DFT results

Q: What does DFT-r2SCAN give for orthorhombic Hg3Pb (Cmcm)?
A: The net spin moment is 0.0 μB/atom.

Q: What does r²SCAN+D4 give for rhombohedral Sc2HfC2Bi2 (R-3m)?
A: The modulus of rigidity is 34 GPa and the Young's modulus is 86 GPa.